Ti2ZrHfO8 (space group Pmm2, #25), strained +3% in shear between [001] and [010] by GGA-PBE => hole effective mass (harmonic mean over directions) 1.866 m_e
In3AlO6 (space group R3), +1.6% biaxial strain in the (0001) plane by GGA-PBEsol (remark: doubtful) => hole effective mass (harmonic mean over directions) 2.637 m_e
Sn2Ge3SiN8 (space group C2, #5) by PBE+D3 (remark: doubtful) => hole effective mass (harmonic mean over directions) 1.716 m_e
Y2CdSe4 (space group Fd-3m), at 0.5 GPa by LDA => hole effective mass (harmonic mean over directions) 0.288 m_e
SbTaCl8 (space group Cmmm, #65), P = 0.5 GPa by PBE+D3(BJ) => hole effective mass (harmonic mean over directions) 0.816 m_e
AlInN2 (space group P3m1, #156) by GGA-PBE => hole effective mass (harmonic mean over directions) 0.493 m_e
Li2ZrF6 (space group P-31m), +0.5% biaxial strain in the (0001) plane by GGA-PBEsol (remark: doubtful) => hole effective mass (harmonic mean over directions) 2.138 m_e
Cu2HOI (space group Pnma, #62) by PBE+D4 => hole effective mass (harmonic mean over directions) 1.270 m_e